Crystal & Functional & Remark & Result \\
\hline
interface of BiScO$_3$ with K$_{0.5}$Ag$_{0.5}$TaO$_3$ on a (001) K$_{0.5}$Ag$_{0.5}$TaO$_3$ substrate & a dielectric-dependent hybrid+SOC & - & E$_v$(BiScO$_3$) - E$_v$(K$_{0.5}$Ag$_{0.5}$TaO$_3$) 0.702 eV; calculated band gap of BiScO$_3$ 3.58 eV; calculated band gap of K$_{0.5}$Ag$_{0.5}$TaO$_3$ 3.58 eV \\
TiAl$_3$(001) on a Gd$_3$GaO$_6$(110) substrate & r2SCAN+rVV10 & this method failed a lab check: work of separation & interface separation energy 1.51 J/m² \\
Im-3m Ta(100) on Fm-3m CaO(100) & r2SCAN+rVV10 & this method failed a lab check: work of separation & interface separation energy 2.51 J/m² \\
t-HfO$_2$(100) on top of Bi$_4$Si$_3$O$_{12}$(110) & r2SCAN+rVV10 with HSE06 band edges & - & E$_v$(HfO$_2$) - E$_v$(Bi$_4$Si$_3$O$_{12}$) -0.00866 eV; E$_c$(HfO$_2$) - E$_c$(Bi$_4$Si$_3$O$_{12}$) 1.46 eV \\
KLaTe$_2$(10-14) on top of Cu$_2$ZnGeSe$_4$(101) & r2SCAN+rVV10 with HSE06 band edges & - & E$_v$(KLaTe$_2$) - E$_v$(Cu$_2$ZnGeSe$_4$) -0.456 eV; E$_c$(KLaTe$_2$) - E$_c$(Cu$_2$ZnGeSe$_4$) 0.707 eV \\
film of Au(100) on SrCN$_2$(01-12), fit 2 & r2SCAN+rVV10 with HSE06 band edges & this method failed a lab check: a barrier's change between two metals on one substrate & Schottky barrier to the conduction band 3.05 eV; Schottky barrier to the valence band 1.35 eV \\
HgI2 on ZrNCl & r2SCAN+rVV10 with HSE06 band edges & - & E$_c$(HgI$_2$) - E$_c$(ZrNCl) 0.613 eV \\
SrNb$_2$O$_6$(011) on a Ge(100) substrate, fit 2 & r2SCAN+rVV10 & - & interface separation energy 1.06 J/m²; shortest interatomic distance across the interface 1.82 Å; dipole-induced potential shift at the interface -1.41 eV \\